Simulation summary

- first TS in the Si-O bond-breaking reaction of HF2⁻(aq) with the SiO2 model cluster Si(OH)3-OSi(OH)3, 4 further explicit waters, etchant at 1 mol/L, associative path; at this point: Si-F forms: B3LYP-D4/C-PCM Si-O distance (bond to the leaving group) 1.631 Å, magnitude of the imaginary frequency 182 cm-1, Si-F distance (forming bond) 2.211 Å, angle between the forming bond and the bond to the leaving group 85 degrees
- reactant complex of the gas-phase reaction Al(CH3CH(CH3)O)(CH3)2 + cyclo[NHSiH2NHSiH2] → Al(NHSiH2NHSiH2OCH(CH3)2)(CH3)2, singlet; second reactant: a molecular model of a silazane ring of two Si; surface modeled: silicon nitride: ωB97X-D3(BJ) Si-O distance (bond that the reaction forms) 3.01 Å, Si-O Mayer bond order (bond that the reaction forms) 0.04
- transition state for Si(OCH3)3(CH2CH2CH3) + cyclo[OSiH2OSiH2OSiH2OSiH2] → Si(OCH3)2(CH2CH2CH3)(OSiH2OSiH2OSiH2OSiH2OCH3) in the gas phase, singlet path; second reactant: a molecular model of a siloxane ring of four Si; surface modeled: silica: ωB97X-D3(BJ) Si-O distance (longer forming bond) 1.78 Å, Si-O Mayer bond order (longer forming bond) 0.74
- second transition state in the aqueous cleavage of the Si-O bond of Si(OSiH3)2(OH)-OSiH3 (a cluster model of SiO2) by H2O2 (keeping its O-O bond), 3 further explicit waters, etchant at 1 mol/L, associative path; at this point: H transfer: B3LYP-D4/C-PCM Si-O distance (bond to the leaving group) 1.844 Å, magnitude of the imaginary frequency 538 cm-1